DFT results

Compound	System	Method	Remark	⁶⁷Zn quadrupole coupling constant (C_Q) [MHz]	Electric field gradient asymmetry parameter
amorphous InGaZnO4	Zn atom (bonded to 4 O; 2.67 Å from the defect) at an O vacancy (charge +2; the missing O was bonded to 2 In and 1 Zn; nearest metals Zn at 2.0 Å, In at 2.1 Å, In at 2.3 Å, Zn at 2.7 Å and Zn at 3.1 Å)	r2SCAN meta-GGA	such values missed their lab check; a learned potential made the glass	21.3	0.63